Compound, Symmetry, System, Method, Maximum power factor divided by relaxation time at 300 K [×10¹⁰ W/(m K² s)], Maximum power factor divided by relaxation time at 600 K [×10¹⁰ W/(m K² s)], Maximum power factor divided by relaxation time at 900 K [×10¹⁰ W/(m K² s)]
HgF2, Fm-3m, electrons, HSE06 + SOC, 2.4, 6.8, 12